According to r2SCAN on HSE06 geometries, Si on Ge's site next to a vacancy of Ge in rutile GeO2 (P42/mnm) (charge -3, spin 1/2, about C1 symmetry, nucleus: Ge with 6 O at 1.86 to 1.91 Å, 4.37 Å from the atom with the most spin) has a quadrupole coupling eQVzz/h of ⁷³Ge of 16.0 MHz and a net spin on the atom (in its Voronoi cell) of 0.000 electrons.